Simulation summary

Formula	Symmetry	Theory	Hill-averaged Poisson ratio
cubic BaPtZn3	Pm-3m, cubic	r2SCAN	0.320